Simulation summary

* TcCuAl$_2$ (P4/mmm): r²SCAN formation energy per atom -0.42 eV atom⁻¹
* tetragonal perovskite SrHfO$_3$: r²SCAN formation energy per atom -3.65 eV atom⁻¹ [lab value: SrHfO3 (monoclinic): formation enthalpy -1827 kJ/mol, or -3.787 eV/atom]
* wurtzite CdO: HSE formation energy per atom -1.02 eV atom⁻¹ [lab value: CdO (monteponite, Fm-3m): formation enthalpy -258.2 kJ/mol]
* CuMg$_2$GaS$_4$ (I-42m): r²SCAN formation energy per atom -1.16 eV atom⁻¹
* Li3FeSiO5 (Pna21): r2SCAN+U formation energy per atom -2.46 eV atom⁻¹
* LaNiCd (Cmcm): r²SCAN formation energy per atom -0.33 eV atom⁻¹
* Zr$_5$GaSn$_3$ (P6$_3$/mcm): r²SCAN formation energy per atom -0.72 eV atom⁻¹
* TiCr$_2$Ni$_9$ (I4/mmm): r²SCAN formation energy per atom -0.12 eV atom⁻¹
* Li$_2$CuSb (F-43m): r2SCAN+rVV10 formation energy per atom -0.47 eV atom⁻¹
* In$_3$CrO$_6$ (R-3): r²SCAN formation energy per atom -1.98 eV atom⁻¹
* RuNbO4 (C2/m), no spin: r²SCAN formation energy per atom -2.03 eV atom⁻¹
* SrPd2Bi2 (P21/m): r²SCAN formation energy per atom -0.63 eV atom⁻¹
* LaSnBi (Cmcm): r²SCAN formation energy per atom -0.84 eV atom⁻¹
* Bi$_{24}$V$_2$O$_{41}$ (P222): HSE formation energy per atom -1.27 eV atom⁻¹
* NdCBr (C2/m): vdW-DF-cx formation energy per atom -1.11 eV atom⁻¹
* Ni2TiO4 (Fd-3m): r2SCAN+U formation energy per atom -2.12 eV atom⁻¹